{"compound": "ML PtSe2 atop polar ML CuInP2Se6", "system": "√3×√3 on 1×1, 30° twist, polar layer lattice-matched by strain, its polarization P directed toward PtSe2, contact at its Cu-side surface", "method": "r2SCAN+rVV10", "remark": "not checked against measurements", "valence band offset (PtSe2's edge minus the polar layer's) [eV]": -0.103, "valence band edge of PtSe2 relative to the vacuum below the polar layer [eV]": -6.072, "conduction band offset (PtSe2's edge minus the polar layer's) [eV]": -0.086, "conduction band edge of PtSe2 relative to the vacuum below the polar layer [eV]": -4.512}
{"compound": "ML BN atop polar ML CuBiP2Se6", "system": "√7×√7 on 1×1, 19° twist, polar layer lattice-matched by strain, its polarization P directed toward BN, contact at its Cu-side surface", "method": "rev-vdW-DF2", "remark": "not checked against measurements", "valence band offset (BN's edge minus the polar layer's) [eV]": -0.454, "valence band edge of BN relative to the vacuum below the polar layer [eV]": -6.492, "conduction band offset (BN's edge minus the polar layer's) [eV]": 3.023, "conduction band edge of BN relative to the vacuum below the polar layer [eV]": -1.852}
{"compound": "Si(001) substrate with an Al2O3 overlayer", "system": "interface 1, the upper (001) face of Si against Al2O3", "method": "r2SCAN", "remark": "one small model of the interface; the same calculation in HSE06 missed its lab check", "valence band offset (VBM of Si less that of amorphous Al2O3) [eV]": 1.59, "conduction band offset (CBM of amorphous Al2O3 less that of Si) [eV]": 2.03}
{"compound": "Ge(001) substrate with a GeO2 overlayer", "system": "the stack's interface 2", "method": "TASK", "remark": "one small model of the interface; the same calculation in HSE06 missed its lab check", "valence band offset (VBM of Ge less that of amorphous GeO2) [eV]": 2.77, "conduction band offset (CBM of amorphous GeO2 less that of Ge) [eV]": 1.73}